First-principles data

Formula, Symmetry, System, Functional, Remark, Result
yavapaiite-type BaGe(PO4)2, -, -, G0W0 from r²SCAN, -, calculated E_g (G0W0) 8.00 eV
Na2La2Pd24As16O, Amm2, no spin, r²SCAN, -, mean atomic volume 17.0 A^3/atom
BiZr4Te3, P-6m2, -, r²SCAN+rVV10, -, mean atomic volume 24.5 A^3/atom
BiCu16In8Al7Se16S16, P1, -, r²SCAN, -, effective electron mass m_n* in the direction of lowest mass 0.20 m₀; effective electron mass m_n* in the direction of largest mass 0.22 m₀; splitting between the lowest and next conduction bands at the conduction band minimum 0.64 eV; minimum interband spacing to the next-higher band over near-edge electron states 0.55 eV; splitting between the spin-up and spin-down conduction band minima 0.00 eV; minimum eigenvalue of the hole effective-mass tensor 1.87 m₀
kesterite Ag2ZnSnTe4, -, (114) facet, r²SCAN+rVV10, perhaps lowered by a distortion, surface energy σ 0.45 J/m²
copper magnesium tin selenide, Pmn21, neutral Se vacancy, r²SCAN, -, vacancy-induced change in total magnetic moment 0.00 μ_B
Mg7Ni16SnO32, I-42m, -, r²SCAN+U, the magnetic order is undecided, maximum magnetic moment on an individual atom 1.24 μ_B; μ_0M_s 0.37 T; spin polarization ratio at the Fermi energy (absolute value) 100 %; min(E_non-FM) − E_FM 6 meV per magnetic atom
Lu8CuGe3O20, P1, -, r²SCAN, the magnetic order is undecided, net magnetization 0.09 μ_B/atom
HfCrSi, Pnma, (112) facet, r²SCAN, -, surface energy σ 2.13 J/m²
SbTeSe4, P2, -, r²SCAN+rVV10, -, formation enthalpy -0.09 eV atom⁻¹
Y4CN, R-3m, -, r²SCAN, -, mean atomic volume 22.1 A^3/atom
BaCaGe, Pnma, -, r²SCAN+rVV10, -, modulus of elasticity in shear 20 GPa; modulus of elasticity 51 GPa
Hf3CuGa3, Cmcm, (130) facet, r²SCAN, -, surface energy σ 1.85 J/m²
Ti4TaV, C2/m, (101) facet, r²SCAN, -, workfunction 3.42 eV
K2P3, Fmmm, -, r²SCAN+rVV10, -, mean atomic volume 27.9 A^3/atom
Sc2RhGa, P4/mmm, (102) facet, r²SCAN+rVV10, -, surface energy σ 1.57 J/m²
Ag2InGaO4, P2/m, -, HSE, -, calculated minimum direct energy gap 1.81 eV; calculated energy gap including spin-orbit interaction 1.70 eV
AgHg2GaSe4, I-42m, "neutral Ag vacancy, silver-rich environment", r²SCAN, -, defect formation enthalpy ΔH_f 0.88 eV
Ba3Pb2S7, P21/c, (001) facet, r²SCAN+rVV10, -, surface energy σ 0.40 J/m²
ordered Hg0.2Cd0.8Te, I-4, -, "the study of doping limits (r²SCAN, against HSE06's band edges)", -, E_F − E_V at the p-type doping limit -0.22 eV; n-type doping limit (E_CBM − E_F) -0.21 eV; larger of the n-type and p-type doping limits -0.21 eV
Co13Ni16, I-43m, -, r²SCAN, -, modulus of elasticity in shear 62 GPa; modulus of elasticity 171 GPa
YSc(BO3)2, R-3, -, r²SCAN, -, calculated band gap 5.15 eV
MgTa2Ru3, P4/mmm, -, r²SCAN, -, bulk modulus K 192 GPa
YHf2B6, P6/mmm, (0001) facet, r²SCAN, -, surface energy σ 2.84 J/m²
RbNdTe2, R-3m, -, r²SCAN+rVV10, -, modulus of elasticity in shear 18 GPa; modulus of elasticity 45 GPa
Mg3NpN4, P2/c, -, r²SCAN, -, bulk modulus K 152 GPa
TlScO2, Pmmn, (001) facet, band alignment in G0W0 (on r²SCAN's bands), -, G₀W₀ ionisation potential (IP) 5.25 eV; electron affinity from one-shot GW 3.82 eV
Ti4GaB2, Cmcm, -, r²SCAN, -, density 4.75 g/cm³; cohesive energy per atom 5.30 eV atom⁻¹; electronic density of states at the Fermi level N(E_F) 0.486 per eV per atom
KInCr2O8, R-3, -, "r²SCAN+rVV10, without spin-orbit coupling, over all directions", -, electron effective mass m* 3.07 m₀
Ho2TeS2, P-3m1, -, r²SCAN, -, formation enthalpy -2.14 eV atom⁻¹
Ba7MgTa16O48, Cm, -, B3LYP, -, calculated band gap 6.02 eV
Ga2GeS, I-42d, -, r²SCANh, -, calculated band gap 1.71 eV